Computed values

According to GGA-PBE, Ta3VO8 (Cmmm) has a cell parameter a of 6.787 Å, a length of lattice vector b of 6.874 Å and a c-axis lattice parameter of 6.043 Å. According to HSE06@PBE, SnCSi22 (P1) has a calculated energy gap of 1.0 eV.